TASK on r2SCAN geometries predicts that BAs (F-43m) with a substitutional beryllium concentration of 2.3×10²¹ cm⁻³ (6.25% of the boron sublattice) (periodic dopants in charge state q = 0, undoped lattice parameters from r2SCAN, w/o SOC) (remark: not checked against measurements) has a number of free holes contributed by each dopant atom of 1.
LAK on r2SCAN geometries predicts that Zn-doped InAlP2 (P-4m2, 1.4×10²¹ cm⁻³, 12.5% of Al sites substituted) (ordered alloy, periodically repeated neutral dopants, lattice constants fixed at the undoped r2SCAN values, no SOC) (remark: not checked against measurements) has a number of free holes contributed by each dopant atom of 1.
TASK on r2SCAN geometries gives Mg-doped GaAlAs2 (P-4m2, 1.4×10²¹ cm⁻³, 12.5% of Al sites substituted) (ordered alloy, periodically repeated neutral dopants, lattice constants fixed at the undoped r2SCAN values, no SOC) (remark: not checked against measurements) a number of free holes contributed by each dopant atom of 1.
LAK on r2SCAN geometries gives BAs (F-43m) with Mg on 3.12% of the B sites (1.1×10²¹ cm⁻³) (periodic array of neutral dopants, at the undoped r2SCAN lattice, no spin-orbit coupling) (remark: not checked against measurements) a number of free holes contributed by each dopant atom of 1.
HSE06 on r2SCAN geometries gives bulk AlAs (F-43m) in which 3.12% of the arsenic sites are occupied by germanium (impurity density 6.8×10²⁰ cm⁻³) (periodic dopants in charge state q = 0, undoped lattice parameters from r2SCAN, w/o SOC) (remark: not checked against measurements) a number of free holes contributed by each dopant atom of 1 and a calculated host E_g without dopants of 2.086 eV.
r²SCAN predicts that bulk AlP (F-43m) in which 1.56% of the aluminum sites are occupied by magnesium (impurity density 3.8×10²⁰ cm⁻³) (periodic dopants in charge state q = 0, undoped lattice parameters from r2SCAN, w/o SOC) (remark: not checked against measurements; one dopant per cell can't show mixed charge states) has a number of free holes contributed by each dopant atom of 1.